DFT results

According to DFT-HSE06, a Sc–Si defect pair (Sc_Hf–Si_Hf) in m-hafnium oxide (remark: shallow levels aren't counted) has a highest thermodynamically stable charge state of 2 e.